Simulation summary

amorphous mixed oxide of indium, gallium and zinc in the atomic proportions 1:1:2, Ga atom (neighbours O at 1.85, 1.86 and 1.88 Å; H at 1.70 Å; nearest metal Ga at 3.14 Å; 1.7 Å from the defect) at an O vacancy holding one H (charge +1; as H on metal; the missing O was bonded to 2 Ga and 1 Zn; nearest metals Ga at 1.8 Å, Ga at 2.1 Å, Ga at 3.2 Å, Zn at 3.4 Å and Zn at 3.4 Å)
functional: HSE06 on r²SCAN geometries
remark: such values missed their lab check; a learned potential made the glass; includes a lasting rearrangement of the glass
quadrupole coupling C_Q of ⁷¹Ga: 17.2 MHz
field-gradient asymmetry η: 0.65

amorphous InGaZnO4, Ga atom (bonded to 4 O at 1.83 to 1.86 Å) (the lower in coupling of 2 such), defect-free, quenched sample 8
functional: HSE06 on r²SCAN geometries
remark: such values missed their lab check; a learned potential made the glass
quadrupole coupling C_Q of ⁷¹Ga: 12.4 MHz

amorphous mixed oxide of indium, gallium and zinc in the atomic proportions 1:2:1, Ga atom (bonded to 4 O at 1.82 to 1.87 Å) (the higher in coupling of 2 such), no defects, quench #3
functional: HSE06 on r²SCAN geometries
remark: such values missed their lab check; a learned potential made the glass
quadrupole coupling C_Q of ⁷¹Ga: 7.3 MHz

amorphous Ga2O3, Ga atom (neighbours O at 1.87, 1.88, 1.93, 1.98 and 2.02 Å; nearest metal Ga at 2.82 Å; 2.64 Å from the defect) at interstitial H (charge +1; as a hydroxyl; nearest metals Ga at 2.5 Å, Ga at 2.6 Å, Ga at 2.9 Å, Ga at 3.0 Å and Ga at 3.3 Å)
functional: r2SCAN meta-GGA
remark: such values missed their lab check; a learned potential made the glass
quadrupole coupling C_Q of ⁷¹Ga: -13.5 MHz
field-gradient asymmetry η: 0.09

amorphous In-Ga-O with In:Ga = 1:1, Ga atom (bonded to 4 O; to 5 O without the defect; 3.03 Å from the defect) at interstitial H (charge +1; as a hydroxyl; nearest metals In at 2.7 Å, In at 2.7 Å, In at 2.7 Å, Ga at 3.0 Å and In at 3.3 Å)
functional: r2SCAN meta-GGA
remark: such values missed their lab check; a learned potential made the glass
quadrupole coupling C_Q of ⁷¹Ga: -16.7 MHz
field-gradient asymmetry η: 0.58

amorphous In-Ga oxide (In:Ga = 2:1), Ga atom (bonded to 5 O at 1.87 to 1.96 Å), defect-free, quenched sample 1
functional: r²SCAN with semicore states
remark: such values missed their lab check; a learned potential made the glass
quadrupole coupling C_Q of ⁷¹Ga: 13.8 MHz

amorphous mixed oxide of indium, gallium and zinc in the atomic proportions 2:3:1, Ga atom (bonded to 4 O; 2.77 Å from the defect) at interstitial H (charge +1; as a hydroxyl; nearest metals Ga at 2.4 Å, Ga at 2.5 Å, Ga at 2.8 Å, Ga at 2.8 Å and In at 3.2 Å)
functional: r2SCAN meta-GGA
remark: such values missed their lab check; a learned potential made the glass
quadrupole coupling C_Q of ⁷¹Ga: 10.3 MHz
field-gradient asymmetry η: 0.70

amorphous mixed oxide of indium, gallium and zinc in the atomic proportions 2:1:1, Ga atom (bonded to 5 O; to 4 O without the defect; 2.62 Å from the defect) at interstitial H (charge +1; as a hydroxyl; nearest metals In at 2.6 Å, Ga at 2.6 Å, In at 2.6 Å, Ga at 2.6 Å and In at 2.9 Å)
functional: LAK on r²SCAN geometries
remark: such values missed their lab check; a learned potential made the glass; includes a lasting rearrangement of the glass
quadrupole coupling C_Q of ⁷¹Ga: 9.5 MHz

amorphous In-Ga-O with In:Ga = 3:1, Ga atom (bonded to 4 O; to 5 O without the defect; 2.40 Å from the defect) at an O vacancy (charge 0; the missing O was bonded to 1 In and 2 Ga; nearest metals Ga at 1.5 Å, In at 1.9 Å, Ga at 2.4 Å, Ga at 2.7 Å and Ga at 3.5 Å)
functional: HSE06 on r²SCAN geometries
remark: such values missed their lab check; a learned potential made the glass; the sign means little, as η is near 1
quadrupole coupling C_Q of ⁷¹Ga: -21.2 MHz

amorphous In-Ga-O with In:Ga = 1:5, Ga atom (bonded to 4 O; 1.62 Å from the defect) at an O vacancy holding one H (charge -1; as H on metal; the missing O was bonded to 3 Ga; nearest metals Ga at 1.6 Å, In at 1.8 Å, Ga at 2.1 Å, Ga at 3.1 Å and Ga at 3.4 Å)
functional: LAK on r²SCAN geometries
remark: such values missed their lab check; a learned potential made the glass; metals trap two of the electrons, and in HSE06 such forms are almost never as stable as charge +1
quadrupole coupling C_Q of ⁷¹Ga: -21.5 MHz

amorphous mixed oxide of indium, gallium and zinc in the atomic proportions 1:3:6, Ga atom (bonded to 5 O at 1.82 to 2.06 Å), no defects, quench #4
functional: r2SCAN meta-GGA
remark: such values missed their lab check; a learned potential made the glass
quadrupole coupling C_Q of ⁷¹Ga: -11.0 MHz
field-gradient asymmetry η: 0.36

amorphous In-Ga-Zn oxide (In:Ga:Zn = 1:4:1), Ga atom (bonded to 4 O; to 5 O without the defect; 2.40 Å from the defect) at an O vacancy (charge 0; the missing O was bonded to 3 Ga; nearest metals Ga at 1.6 Å, Ga at 1.7 Å, Ga at 2.4 Å, Ga at 2.8 Å and Ga at 3.2 Å)
functional: HSE06 on r²SCAN geometries
remark: such values missed their lab check; a learned potential made the glass; the sign means little, as η is near 1
quadrupole coupling C_Q of ⁷¹Ga: -20.6 MHz

amorphous mixed oxide of indium, gallium and zinc in the atomic proportions 2:1:3, Ga atom (bonded to 5 O; to 4 O without the defect; 3.83 Å from the defect) at an O vacancy holding one H (charge -1; as H on metal; the missing O was bonded to 2 In and 2 Zn; nearest metals Zn at 1.9 Å, In at 1.9 Å, Zn at 2.3 Å, In at 2.6 Å and Zn at 3.7 Å)
functional: LAK on r²SCAN geometries
remark: such values missed their lab check; a learned potential made the glass; it may ionize in a larger cell; metals trap two of the electrons, and in HSE06 such forms are almost never as stable as charge +1; the sign means little, as η is near 1
quadrupole coupling C_Q of ⁷¹Ga: -9.3 MHz